## Pd5PtGe3 (space group Amm2, No. 38)
DFT-PBEsol results
E_f: -0.56 eV atom⁻¹

## ordered Si0.5Ge0.5O2 (space group I4_1md, No. 109)
DFT-PBE results
remark: doubtful: it includes the strain energy of another functional's geometry
E_f: -1.98 eV atom⁻¹

## HfZrFe4 (space group P-6m2)
PET-OMat-S (machine-learned potential) results
E_f: -0.29 eV atom⁻¹

## PdNiSi2 (space group P2_1, No. 4)
WC results
remark: doubtful: it includes the strain energy of another functional's geometry
E_f: -0.39 eV atom⁻¹

## Al2In2BP5 (space group Cm, No. 8)
DFT-PBE results
E_f: -0.27 eV atom⁻¹

## ZrSn3Se3S5 (space group P1, No. 1)
PBE+D3(BJ) results
E_f: -0.69 eV atom⁻¹

## AuCu3-type ScIn3 (space group Pm-3m)
DFT-PBEsol results
E_f: -0.37 eV atom⁻¹

## tetragonal TlInTe2 (space group I4/mcm, No. 140)
DFT-r2SCAN results
E_f: -0.49 eV atom⁻¹

## ordered NbBr2.5Cl1.5 (space group Cm, No. 8)
PET-OMat-S+D3(BJ) (machine-learned potential) results
E_f: -1.29 eV atom⁻¹

## ordered Cd0.5Hg0.5Te (space group P3m1, No. 156)
DFT-PBE results
remark: doubtful: it includes the strain energy of another functional's geometry
E_f: -0.29 eV atom⁻¹

## ordered InAs0.5Sb0.5 (space group P3m1, No. 156)
MACE-MPA-0 (machine-learned potential) results
E_f: -0.17 eV atom⁻¹

## Bi2BrI2Cl3, sheet
PET-MAD-S 1.6+D3(BJ) (machine-learned potential) results
E_f: -0.97 eV atom⁻¹

## Cd2HgZn2Se3S2 (space group Cm, No. 8)
PW91 results
remark: doubtful: it includes the strain energy of another functional's geometry
E_f: -0.60 eV atom⁻¹

## InAlO3 (space group R3c, No. 161)
DFT-PBEsol results
remark: doubtful: it includes the strain energy of another functional's geometry
E_f: -2.36 eV atom⁻¹

## Na2ZnS2 (space group Ibam)
PBEsol+D3(BJ) results
remark: doubtful: it includes the strain energy of another functional's geometry
E_f: -1.08 eV atom⁻¹

## Ni3Sn2Bi2 (space group C2/m)
PET-OMat-S (machine-learned potential) results
E_f: -0.08 eV atom⁻¹

## Ta2WNbMo2C3N3 (space group Cm, No. 8)
DFT-PBEsol results
E_f: -0.64 eV atom⁻¹

## TiNbSi4 (space group F222, No. 22)
DFT-PBEsol results
E_f: -0.67 eV atom⁻¹

## chalcopyrite-type ZnSnP2
DFT-PBEsol results
E_f: -0.19 eV atom⁻¹
lab value: formation enthalpy = -86.6 kJ/mol, or -0.224 eV/atom

## Bi2SbAsSe3Te3 (space group Pm, No. 6)
r2SCAN+rVV10 results
remark: doubtful: it includes the strain energy of another functional's geometry
E_f: -0.21 eV atom⁻¹

## ordered In0.4Al0.6As (space group C2, No. 5)
TPSS results
remark: doubtful: it includes the strain energy of another functional's geometry
E_f: -0.37 eV atom⁻¹

## Sn3PtSe7S (space group Cm)
DFT-PBEsol results
E_f: -0.37 eV atom⁻¹

## ordered Sn0.25Si0.25Ge0.5 (space group I-42d, No. 122)
DFT-PBEsol results
remark: doubtful: it includes the strain energy of another functional's geometry
E_f: 0.04 eV atom⁻¹

## FeTeS (space group Pmn2_1, No. 31)
DFT-PBEsol results
E_f: -0.36 eV atom⁻¹

## CdZnSeTe (space group R3m, No. 160)
optB88-vdW results
E_f: -0.55 eV atom⁻¹

## Au2Cu2InSn3 (space group P3m1, No. 156)
revPBE+D3(BJ) results
remark: doubtful: it includes the strain energy of another functional's geometry
E_f: -0.07 eV atom⁻¹

## MoW5C3Si3 (space group P31m)
DFT-PBE results
remark: doubtful: it includes the strain energy of another functional's geometry
E_f: -0.02 eV atom⁻¹

## InAlAsSb (space group R3m, No. 160)
DFT-PBEsol results
E_f: -0.13 eV atom⁻¹

## HfZr2N3 (space group P-3m1, No. 164)
DFT-PBEsol results
E_f: -1.98 eV atom⁻¹

## 4H-ZnSe
DFT-PBEsol results
E_f: -0.66 eV atom⁻¹
lab value: ZnSe (F-43m): formation enthalpy = -163 kJ/mol (298 K)

## Nb2Mo3 (space group C2/m, No. 12)
SevenNet-0 (machine-learned potential) results
E_f: -0.17 eV atom⁻¹

## ZrRu2 (space group P6_3/mmc, No. 194)
SevenNet-0 (machine-learned potential) results
E_f: -0.37 eV atom⁻¹